Simulation summary

* SrMoGeO5 (space group C2/c), neutral Ge vacancy, 32-atom cell: GGA-PBEsol calculated largest energy gap near the Fermi level 2.493 eV, calculated energy separation between the highest filled and lowest empty states 0.075 eV
* Ru2CoNiGe4 (space group Cm), (010) surface, 9.3 Å film: r²SCAN N(E) within ~0.2 eV of E_F 0.511 states/eV per atom
* Al4CdAs4Se (space group R3m, rhombohedral), arsenic-site sulfur (site 1 of 4), 1 out of 16: GGA-PBEsol substitution energy E_sub 0.1 eV
* Heusler Co2MnGe, manganese-site aluminum, 1 out of 8: GGA-PBEsol N(E) within ~0.4 eV of E_F 0.401 states/eV per atom, total spin moment per cell 36 Bohr magnetons, maximum site-projected spin moment 3.009 Bohr magnetons
* V3B2 (space group P4/mbm, tetragonal), vanadium-site cadmium (12-fold site), 1 out of 18: HSE N(E) within ~0.4 eV of E_F 0.268 states/eV per atom
* Zr3Zn2O (space group P4132): HSE (remark: doubtful: it includes the strain energy of another functional's geometry) enthalpy of formation -1.1 eV atom⁻¹
* InGaAl4As6 (space group Pm), B substituting for Al (site 2 of 4), 1 in 16: r²SCAN+D3(BJ) (remark: doubtful: it includes the strain energy of another functional's geometry) substitution energy E_sub 2.2 eV
* BiLa3Se2(10-10) surface (space group P-3m1, trigonal), film 7.6 angstroms in thickness: r²SCAN mean distance to the closest neighbouring atom 2.961 Å, distance between the top and bottom atomic planes of the slab 6.116 Å, closest atom–atom distance 2.889 Å
* La2Rh2Pd (space group Immm), (100) surface, 9.1 Å film: HSE electron work function 2.9 eV
* CuAuBa2As2(11-20) surface (space group P-6m2, hexagonal), film 11.0 angstroms in thickness: vdW-DF-C09 (remark: doubtful: it includes the strain energy of another functional's geometry) specific surface energy 1.0 J m⁻²
* monoclinic EuI2, iodine-site sulfur (4-fold site), 1 out of 16: r²SCAN substitution energy E_sub 0.3 eV
* CdBa2H6 (space group I4/mmm, tetragonal), cadmium-site zinc, 1 out of 5: DFT-LDA (remark: doubtful: it includes the strain energy of another functional's geometry) substitution energy E_sub -0.1 eV
* HfVS2Se2 (space group C2/m), sheet, 2 layers: HSE06+D3(BJ) calculated bandgap energy 0.0 eV
* Ag2CdGeS4 (space group Pmn21): HISS calculated largest energy gap near the Fermi level 2.374 eV, calculated energy separation between the highest filled and lowest empty states 2.374 eV [experiment: Ag2CdGeS4 (orthorhombic, Pna2_1, Pna21): band gap = 2.32 eV]
* SnAg5 (space group C2/m, monoclinic): GGA-PBEsol (remark: without LO-TO splitting) highest Γ-point phonon frequency 166 1/cm
* Ga7PAs6 (space group Cm, monoclinic), neutral gallium vacancy (site 4 of 7), relative to the pure elements, supercell of 42 atoms: r²SCAN (remark: doubtful) formation enthalpy 3.7 eV